## BiLa3Sc4O12 (No. 1), under biaxial strain of +2% in the (001) plane, other dimensions fixed
DFT-r2SCAN results
remark: doubtful: two programs disagree under PBEsol
energy relative to the unstrained cell: 9.563 meV/atom

## SnThK2Se4 (No. 10)
PET-MAD-S 1.6+D3(BJ) (machine-learned potential) results
volume: 30.6 Å³/atom

## Hg2PbTeSSe (No. 4)
DFT-r2SCAN results
hole mass (harmonic mean over directions): 1.204 m_e

## Nb2VN3 (No. 8)
DFT-r2SCAN results
volume: 10.1 Å³/atom

## PtF2Br2 (Cmmm)
rVV10 results
shear modulus (Hill average): 17.26 GPa
Young's modulus (Hill average): 44.22 GPa
Poisson's ratio (Hill average): 0.281

## Zr4Hf2BC3 (No. 5)
DFT-r2SCAN results
calculated band gap: 0.00 eV

## Ga2AgGe (No. 123)
DFT-r2SCAN results
remark: doubtful: it relaxed to a cell whose proportions differ from the given one's by over 8%
calculated band gap: 0.00 eV

## Al3InP3Sb (No. 25), (001) plane strained biaxially by -1.5%
DFT-HSE06 results
lowest optical phonon at the zone centre (negative if imaginary): 65.66 cm⁻¹